Simulation summary

With AM05, we obtain for LiAg$_{5}$Sb$_{2}$O$_{8}$ [P$\bar{4}$] an average DOS within approximately ±0.4 eV of the Fermi level of 0.356 states/eV per atom. Calculations on InAl$_{3}$As$_{2}$Sb$_{2}$ [R3m] with r2SCAN+rVV10 (remark: doubtful: it includes the strain energy of another functional's geometry) yield a ΔH$_{f}$ of -0.34 eV per atom. Calculations on Be$_{2}$Zn$_{5}$S$_{4}$Se$_{3}$ [R3m] with PBEsol yield a Debye temperature (elastic) of 352.1 K. With HISS+SOC, we obtain for Al$_{2}$InGaAsSb$_{3}$ [Amm2] a computed smallest direct gap of 0.149 eV. Calculations on WMo$_{2}$ [Fd$\bar{3}$m] with r2SCAN yield a ΔH$_{f}$ of 0.42 eV per atom. With r2SCAN, we obtain for Sc$_{3}$PdN [I4/mcm] an average DOS within approximately ±0.2 eV of the Fermi level of 0.976 states/eV per atom. With PBEsol, we obtain for nickel monoboride [Cmcm] (-1.5% strain applied along the [010] axis) (remark: without LO-TO splitting) a top zone-centre optical mode of 795 cm-1. Calculations on Ca2PdRh [Fm-3m] (on the lattice of Ca2PdAu) with PBEsol+DMFT yield a max. long-lived d moment (PM state) of 0.031 μB, a largest instantaneous d-shell moment m$_{inst}$ of 0.910 μB and a quasiparticle mass enhancement of 1.047. With PET-OMAD-S (machine-learned potential), we obtain for ZrTi$_{3}$Ge$_{2}$ [I4mm] an elastic tensor component C$_{44}$ of 67.24 GPa and a Poisson's ratio ν$_{H}$ in the Hill approximation of 0.302. With MACE-MPA-0 (machine-learned potential), we obtain for AlYGaSn [Pmmm] a mean atomic volume of 21.8 Å³/atom. Calculations on zinc indium selenide [P$\bar{4}$2m] (under biaxial strain of +2% in the (001) plane, other dimensions fixed) with GW (G0W0 from r2SCAN) yield a computed bandgap of 1.90 eV. In the lab, unstrained ZnIn2Se4 (phase not stated) shows a band gap of 1.82 eV (single crystal, photoelectric measurements). With r2SCAN+rVV10, we obtain for germanium dioxide [Pna2$_{1}$] (+0.5% strain applied along the [100] axis) a strain energy of 0.047 meV per atom and a longitudinal stress in uniaxial tension (+) or compression (−) of 0.207 GPa. Calculations on Zr$_{2}$VC$_{3}$ [I4/mmm] (constrained to the Zr$_{2}$TiC$_{3}$ lattice) with r2SCAN yield a mean NN distance of 2.190 Å and a mean V-site bond distance (CN = 6) of 2.257 Å. With HSE06, we obtain for LuTiN2 [R-3m] (on the lattice of YTiN2) a computed bandgap of 0.00 eV. Calculations on MgHg$_{2}$Zn$_{3}$Te$_{6}$ [P3m1] (-3.6% strain applied along the [0001] axis) with DD-RSH-CAM yield a computed smallest direct gap of 1.479 eV. With vdW-DF-cx, we obtain for Ag3Cu2 [Fmmm] an average DOS within approximately ±0.4 eV of the Fermi level of 0.275 states/eV per atom. With r2SCAN, we obtain for Sc$_{4}$Au$_{4}$SnGe$_{3}$ [P$\bar{4}$3m] a mean phonon thermal conductivity κ$_{ph}$ at a temperature of 300 K of 10.58 W m-1 K-1 and an average lattice thermal conductivity of the isotopically pure crystal at 300 K of 10.64 W m-1 K-1. With r2SCANh, we obtain for BaSrMg$_{3}$O$_{5}$ [Imm2] a computed bandgap of 2.99 eV. With HSE06, we obtain for Co$_{2}$AlGa$_{2}$ [P$\bar{3}$m1] an elastic tensor component C$_{33}$ of 339.2 GPa, an elastic tensor component C$_{44}$ of 59.09 GPa, a Poisson's ratio ν$_{H}$ in the Hill approximation of 0.296, a longitudinal wave velocity of the polycrystalline aggregate of 5.982 km/s, a shear sound speed (polycrystalline) of 3.220 km/s and a Debye temperature (elastic) of 452.8 K. Calculations on Cd$_{2}$ZrO$_{4}$ [Pbam] with SevenNet-l3i5 (machine-learned potential) (remark: without LO-TO splitting) yield a top zone-centre optical mode of 619 cm-1. With Stillinger-Weber (force field), we obtain for Cd2SSe [P-4m2] (+1.5% biaxial strain in the (110) plane) a strain energy of 3.761 meV per atom and a half-trace of the in-plane stress tensor (compression negative) of 1.501 GPa. Calculations on MgSc$_{2}$Cu [P4/mmm] with MACE-MPA-0 (machine-learned potential) yield a ΔH$_{f}$ of -0.14 eV per atom. Calculations on Cu3WAs2 [P-4m2] (on the lattice of CrCu3As2) with LDA yield an average DOS within approximately ±0.2 eV of the Fermi level of 0.274 states/eV per atom. With r2SCAN+D4, we obtain for magnesium gallate [Cmcm] an ε(0) of 26.4. In the lab, MgGa2O4 (spinel, Fd-3m) shows a static permittivity of 11.7.